Calculated properties

MoO2Br2 adsorbed on Mo(110) precovered with 23.2 B per nm², 1.12 nm² cell by optB88-vdW//rev-vdW-DF2 (remark: the same calculation in rev-vdW-DF2 missed its lab check on clean surfaces; it may split as it lands; it binds differently on the clean surface) → E_ads − E_ads(clean surface), positive if weaker 4.72 eV